| Compound | Space group | Functional | Remark | B/G | Longitudinal speed of sound [km s⁻¹] | Shear-wave speed c_s [km s⁻¹] | Mean sound velocity v_m [km s⁻¹] | Debye characteristic temperature [K] | Minimum lattice thermal conductivity [W/(m K)] |
|---|---|---|---|---|---|---|---|---|---|
| Sr3La2YTe6 | C2/m | r²SCAN+rVV10 | metallic, and in good metals electrons carry most of the heat | 1.79 | 3.87 | 2.19 | 2.43 | 223 | 0.44 |
| hexagonal terbium indate | P63cm, no. 185 | r2SCAN | - | 2.49 | 5.71 | 2.92 | 3.27 | 403 | 1.1 |
| BaCa2LaIr | P4/mmm | r2SCAN | metallic, and in good metals electrons carry most of the heat | 1.89 | 3.44 | 1.92 | 2.14 | 190 | 0.36 |
| ordered Mg0.25Zn0.75Pd | P4/mmm, no. 123 | r2SCAN | metallic, and in good metals electrons carry most of the heat | 2.55 | 4.82 | 2.45 | 2.74 | 337 | 0.92 |
| A15 SnZr3 | Pm-3n, no. 223 | r2SCAN | metallic, and in good metals electrons carry most of the heat | 2.20 | 4.84 | 2.58 | 2.88 | 304 | 0.70 |
| AlGa2ZnSr | I-4m2, no. 119 | r2SCAN | metallic, and in good metals electrons carry most of the heat | 1.24 | 4.98 | 3.11 | 3.43 | 373 | 0.83 |
| ScY | Pmma, no. 51 | r2SCAN | metallic, and in good metals electrons carry most of the heat | 1.58 | 4.79 | 2.81 | 3.11 | 301 | 0.61 |
| thulium disilicate | C2/m, no. 12 | r2SCAN | - | 2.30 | 6.45 | 3.39 | 3.79 | 485 | 1.4 |
| Pd5La3Si | Imma, no. 74 | r2SCAN | metallic, and in good metals electrons carry most of the heat | 3.51 | 3.84 | 1.74 | 1.97 | 212 | 0.53 |
| cubic sodium bismuthide | - | r²SCAN+rVV10 | - | 1.78 | 3.01 | 1.70 | 1.89 | 188 | 0.40 |
| Sr4Fe3IrO12 | P4/m | r²SCAN+U | - | 1.94 | 6.58 | 3.64 | 4.06 | 528 | 1.5 |
| Sn3Cu10 | P63/m, no. 176 | r2SCAN | metallic, and in good metals electrons carry most of the heat | 2.60 | 4.61 | 2.33 | 2.61 | 323 | 0.89 |
| AlPt3Fe2 | Cmmm, no. 65 | r2SCAN | metallic, and in good metals electrons carry most of the heat | 2.30 | 4.85 | 2.54 | 2.84 | 351 | 0.95 |
| C10H15LiO2S | P-1, no. 2 | r²SCAN+rVV10 | - | 2.72 | 3.47 | 1.72 | 1.94 | 277 | 0.89 |
| CuYbSb2 | P4/nmm, no. 129 | r2SCAN | metallic, and in good metals electrons carry most of the heat | 2.23 | 3.32 | 1.76 | 1.97 | 207 | 0.47 |
| AmNa5O6 | C2/m, no. 12 | r2SCAN | - | 1.50 | 4.79 | 2.85 | 3.15 | 403 | 1.1 |